Simulation summary

DFT (r2SCAN) gives an O atom (bonded to 2 Ga and 2 Zn; 2.46 Å from the defect) at interstitial H (charge -1; as H on metal; nearest metals Zn at 1.7 Å, In at 1.9 Å, Zn at 2.6 Å, Ga at 2.8 Å and Ga at 3.0 Å) in a-InGaZnO4 cooled at a rate of 270 × 10¹² K/s (remark: not checked against measurements; a learned potential made the glass; usually not the lowest form at this charge; without the cell's charged background, about 0.2 eV higher per unit of positive charge; with the core hole its sign may differ) an initial-state oxygen 1s core-electron binding energy minus its mean value in the film without defects of 0.17 eV and an O 1s binding energy shift without final-state effects, relative to the same atom in the absence of the defect of -0.34 eV.